r2SCAN+rVV10 gives Th3P4-type La3Se4 a field gradient Vzz at La of 4.61 10²¹ V/m², an asymmetry η of the gradient at La of 0.00, a frequency of ¹³⁹La's highest NQR line of 4.92 MHz and a quadrupole coupling of ¹³⁹La of 22.97 MHz. r2SCAN+rVV10 predicts that La3 Sn1 (space group No. 223) has a field gradient Vzz at La of 20.92 10²¹ V/m², an asymmetry η of the gradient at La of 0.00 and a frequency of ¹³⁹La's highest NQR line of 22.33 MHz.